Calculated properties

r²SCAN+U gives a substitutionally disordered alloy of Ca(VxSc1−x)2O4 (x = 0.875) (P2_1/c, #14) a ⟨d_NN(V–O)⟩ of 2.04 Å and a ⟨d_NN(Sc–O)⟩ of 2.10 Å. r²SCAN gives a (11-20)-oriented surface of Sc6FeAs2 (P-62m, #189) (top layer Sc, then 2 Sc) an electron work function of 3.21 eV.